Computed values

r2SCAN predicts that Pd2PtFe2Mn [P4mm, No. 99] has a heat of formation of -0.28 eV per atom.
r2SCAN+rVV10 predicts that PtSn2TiTe8 [Cm, No. 8] has a heat of formation of -0.37 eV per atom.
PBEsol gives LaPtSn2 [P21/m] a heat of formation of -0.90 eV per atom.
LDA predicts that NbSnS4 [Pmmn] has a heat of formation of -0.80 eV per atom.